Simulation summary

According to DFT (PBEsol), orthorhombic AlB4P4Sb (Imm2, no. 44) has a volume of 14.3 Å³ per atom.